Simulation summary

Re₃SSe₄Te in Cm by r2SCAN+rVV10 -> electronic DOS in a window of about ±0.2 eV centered on the Fermi energy 0.387 states/eV per atom
BeAl in P6̄m2, under an applied pressure of 8 GPa by LDA -> electronic DOS in a window of about ±0.2 eV centered on the Fermi energy 0.389 states/eV per atom
FePtPdNi in P2/m, ε = +4.5% along [100], all other strain components zero by LDA -> electronic DOS in a window of about ±0.2 eV centered on the Fermi energy 1.183 states/eV per atom, average v_F 2.820 10⁵ m/s, spin polarization P close to the Fermi level -61.38 %, maximum local spin moment 2.957 μ_B
C11b molybdenum disilicide, under an applied pressure of 3 GPa by PBEsol -> electronic DOS in a window of about ±0.2 eV centered on the Fermi energy 0.087 states/eV per atom
TlGaBi₂ in P4/mmm, +2% biaxial strain parallel to (001) by LDA (remark: doubtful) -> electronic DOS in a window of about ±0.2 eV centered on the Fermi energy 0.418 states/eV per atom, average v_F 6.366 10⁵ m/s
LaIrGe3 in I4mm by PBEsol -> electronic DOS in a window of about ±0.2 eV centered on the Fermi energy 0.286 states/eV per atom
NbWSSe3 in P3m1, -1% biaxial strain in the (0001) plane by PBE -> electronic DOS in a window of about ±0.2 eV centered on the Fermi energy 0.465 states/eV per atom
BaMg4Si3 in P4/mmm by PBE -> electronic DOS in a window of about ±0.2 eV centered on the Fermi energy 0.170 states/eV per atom
RuNiAl₄ in R3̄m by LDA -> electronic DOS in a window of about ±0.2 eV centered on the Fermi energy 0.546 states/eV per atom
CoPdSi₂ in P2₁, -3% biaxial strain parallel to (001) by revTPSS -> electronic DOS in a window of about ±0.2 eV centered on the Fermi energy 0.392 states/eV per atom
CdPb₃Te₄ in Pm3̄m by PBEsol (remark: doubtful: the k-mesh, or the interpolation on it, may be too coarse) -> electronic DOS in a window of about ±0.2 eV centered on the Fermi energy 0.087 states/eV per atom
Ta2Nb2Si3Ge in Pm by WC -> electronic DOS in a window of about ±0.2 eV centered on the Fermi energy 0.403 states/eV per atom